Computed values

Au₅Al₂Bi (Immm)
functional: r²SCAN
density of states at the Fermi energy including spin-orbit interaction: 0.34 per eV per atom

SrRuOsO₆ (P312)
functional: r²SCAN
in-plane (ab) hole effective mass: 0.68 mₑ
hole effective mass along c: 2.3 mₑ

La₆AuTe₂ (P6̄2m)
functional: r2SCAN+rVV10
Js: 0.065 T
spin polarisation at the Fermi level: 5 %

AgNb4O9(AsO4) (Cmcm)
functional: r²SCAN
hole effective mass along c: 8.2 mₑ
effective mass of holes in the a direction: 21 mₑ
b-axis hole effective mass: 25 mₑ